Formula & Symmetry & System & Functional & Remark & Result \\
\hline
cubic V3Ga2C & P4132 & Al_i defect & r2SCAN & - & binding energy of one added Al atom -5.93 eV; voltage for one added Al atom -1.98 V; volume that one added Al atom takes up 21.6 Å³; change of the cell's net moment with one Al atom added 0.00 μB \\
triclinic Ge5Si11 & P1 & Al_i defect & r2SCAN & may include the filling of a band & binding energy of one added Al atom -3.23 eV; voltage for one added Al atom -1.08 V \\
rhombohedral VMo2C2 & R-3m & Al_i defect & r2SCAN & - & binding energy of one added Al atom -4.37 eV; voltage for one added Al atom -1.46 V; volume that one added Al atom takes up 19.0 Å³; change of the cell's net moment with one Al atom added 0.00 μB \\
CaCu6O8 & Fm-3m & interstitial Al & r2SCAN & with the framework broken & binding energy of one added Al atom 5.29 eV \\
hexagonal VS & P63/mmc & Al_i defect & r2SCAN & - & binding energy of one added Al atom -5.81 eV; voltage for one added Al atom -1.94 V; volume that one added Al atom takes up 21.0 Å³; change of the cell's net moment with one Al atom added 1 μB \\
tetragonal Cd2TeSe & P-4m2 & Al_i defect & r2SCAN+rVV10 & - & binding energy of one added Al atom -2.74 eV; voltage for one added Al atom -0.91 V; volume that one added Al atom takes up 24.9 Å³; change of the cell's net moment with one Al atom added 0.00 μB \\
monoclinic Re2RhPt8 & C2/m & Al_i defect & r2SCAN & with the framework broken & binding energy of one added Al atom -1.52 eV \\
cubic Zn3N2 & - & Al_i defect & r2SCAN & with one Zn atom pushed out of its site, may include the filling of a band, with the framework broken & binding energy of one added Al atom -1.86 eV \\
Zn2SiO4 & Pbca & interstitial Al & r2SCAN & with one Zn atom pushed out of its site, may include the filling of a band, with the framework broken & binding energy of one added Al atom -1.24 eV \\
hexagonal CrN2 & P63/mmc & Al_i defect & r2SCAN & may include the filling of a band, with the framework broken & binding energy of one added Al atom -5.47 eV \\
Hg2ZnSe3 & Cc & interstitial Al & r2SCAN+rVV10 & with the framework broken & binding energy of one added Al atom -0.42 eV \\
rock-salt CdS & - & Al_i defect & r2SCAN & may include the filling of a band & binding energy of one added Al atom -1.15 eV; voltage for one added Al atom -0.38 V \\